Computed values

## cubic Al6 Ca4 O12 Po1 in I-43m
r2SCAN shifted to the HSE06 gap+SOC results
onset of direct absorption at 10 per μm: 4.24 eV
direct absorption at 589 nm: 0.00 per μm
efficiency of an ideal solar cell 0.5 μm thick by direct absorption: 2.7 %

## CsAuBr2F in I4/mmm
r2SCAN+rVV10 shifted to the HSE06 gap results
onset of direct absorption at 10 per μm: 0.45 eV
efficiency of an ideal solar cell 0.5 μm thick by direct absorption: 11.2 %

## cubic O7 Sn1 V2 in Pa-3
r2SCAN shifted to the HSE06 gap results
onset of direct absorption at 10 per μm: 4.68 eV
direct absorption at 589 nm: 0.00 per μm
efficiency of an ideal solar cell 0.5 μm thick by direct absorption: 0.0 %

## K2LaNpO6 in Fm-3m
r2SCAN shifted to the HSE06 gap+SOC results
onset of direct absorption at 10 per μm: 4.48 eV
direct absorption at 589 nm: 0.00 per μm
efficiency of an ideal solar cell 0.5 μm thick by direct absorption: 2.9 %

## tetragonal CsAuCl3 perovskite in I4/mmm
r2SCAN+rVV10 shifted to the HSE06 gap results
onset of direct absorption at 10 per μm: 1.08 eV

## K2LiGaF6 in Fm-3m
r2SCAN shifted to the HSE06 gap results
onset of direct absorption at 10 per μm: 9.65 eV
direct absorption at 589 nm: 0.00 per μm
efficiency of an ideal solar cell 0.5 μm thick by direct absorption: 0.0 %

## Cs2NaYAt6 in Fm-3m
r2SCAN+rVV10 shifted to the HSE06 gap results
onset of direct absorption at 10 per μm: 4.00 eV
direct absorption at 589 nm: 0.00 per μm
efficiency of an ideal solar cell 0.5 μm thick by direct absorption: 0.4 %

## triclinic Co3 Cu1 F12 Rb2 in P-1
r2SCAN+U shifted to the HSE06 gap results
onset of direct absorption at 10 per μm: 1.81 eV
efficiency of an ideal solar cell 0.5 μm thick by direct absorption: 27.8 %

## double perovskite Cs2NaScF6
r2SCAN shifted to the HSE06 gap results
onset of direct absorption at 10 per μm: 9.54 eV
direct absorption at 589 nm: 0.00 per μm
efficiency of an ideal solar cell 0.5 μm thick by direct absorption: 0.0 %

## elpasolite Cs2NaScBr6 in Fm-3m
r2SCAN+rVV10 shifted to the HSE06 gap results
onset of direct absorption at 10 per μm: 4.87 eV
direct absorption at 589 nm: 0.00 per μm
efficiency of an ideal solar cell 0.5 μm thick by direct absorption: 0.0 %

## cubic Br6 Mn1 Rb2 Sn1 in Fm-3m
r2SCAN+U+rVV10 shifted to the HSE06 gap results
onset of direct absorption at 10 per μm: 3.38 eV
direct absorption at 589 nm: 0.00 per μm
efficiency of an ideal solar cell 0.5 μm thick by direct absorption: 4.7 %

## cubic Cs2 F6 In1 Rb1 in Fm-3m
r2SCAN shifted to the HSE06 gap results
onset of direct absorption at 10 per μm: 8.62 eV
direct absorption at 589 nm: 0.00 per μm
efficiency of an ideal solar cell 0.5 μm thick by direct absorption: 0.0 %